Calculated properties

Task: estimate the DFT-r2SCAN result for CuYO3 (P6_3cm).
Answer: volume 12.2 Å³ per atom

Task: estimate the r²SCAN+rVV10 result for In3SbS4 (Pnma).
Answer: volume 25.5 Å³ per atom

Q: What does r²SCAN+rVV10 give for ZnHg2O3 (Pc)?
A: The volume is 14.5 Å³ per atom.

Q: What does DFT-r2SCAN give for AlMn2Ge2 (P4/nmm)?
A: The volume is 15.6 Å³ per atom.

Q: What does DFT-r2SCAN give for Co3Si5 (Cmcm)?
A: The volume is 11.9 Å³ per atom.

Q: What does r²SCAN+rVV10 give for TaAuO4 (P2_1/c)?
A: The volume is 11.6 Å³ per atom.

Task: estimate the r²SCAN+U result for Cu3Fe3Sc5CrO15 (P31m).
Answer: volume 11.8 Å³ per atom

Q: What does r²SCAN+rVV10 give for Zr2O4(CO2) (R-3m)?
A: The volume is 13.4 Å³ per atom.

Q: What does DFT-r2SCAN give for GaAuBaSe3 (Pccn)?
A: The volume is 27.9 Å³ per atom.

Q: What does DFT-r2SCAN give for Sc4Mg3Ag3 (Amm2)?
A: The volume is 21.7 Å³ per atom.

Q: What does DFT-r2SCAN give for In3Ge2 (P2_1/m)?
A: The volume is 26.0 Å³ per atom.

Q: What does DFT-r2SCAN give for Cr5B2As (I4/mcm)?
A: The volume is 10.9 Å³ per atom.

Task: estimate the r²SCAN+rVV10 result for Ru2As (Pnma).
Answer: volume 13.8 Å³ per atom

Task: estimate the DFT-r2SCAN result for In3YO3 (P2_1/m).
Answer: volume 19.5 Å³ per atom

Q: What does r²SCAN+rVV10 give for TiTa2O7 (P21/c) (no spin)?
A: The volume is 11.3 Å³ per atom.

Q: What does DFT-r2SCAN give for AlMn3NbZr (P6_3mc)?
A: The volume is 15.8 Å³ per atom.